Simulation summary

amorphous InGaZnO4 (cooled at 270 K/ps), H atom (of a hydroxyl; nearest O at 0.977 and 1.81 Å; its O has Zn at 2.15 Å (which has 3 O), In at 2.18 Å (6 O), In at 2.37 Å (5 O)) at interstitial H (charge -1; as a hydroxyl; nearest metals Ga at 2.4 Å, In at 2.5 Å, Zn at 2.5 Å, In at 2.8 Å and In at 2.8 Å) by HSE06 on r2SCAN geometries (remark: such values missed their lab check, which had only other elements; a learned potential made the glass; metals trap two of the electrons, and in HSE06 such forms are almost never as stable as charge +1; includes a lasting rearrangement of the glass) → C_Q (e²qQ/h) of ²H 0.257 MHz, EFG asymmetry parameter η 0.03
a-In-Zn-O (cation ratio In:Zn = 1:1), H atom (neighbours In at 1.81 Å (which has 5 O), In at 2.22 Å (4 O), In at 2.36 Å (4 O); nearest O at 2.42 and 2.84 Å; H at 2.25 Å) at an O vacancy holding two H (charge 0; as two H on metals; the missing O was bonded to 4 In; nearest metals In at 2.1 Å, In at 2.2 Å, In at 2.2 Å, In at 2.3 Å and Zn at 3.5 Å) by r2SCAN meta-GGA (remark: such values missed their lab check, which had only other elements; a learned potential made the glass) → C_Q (e²qQ/h) of ²H 0.055 MHz, EFG asymmetry parameter η 0.26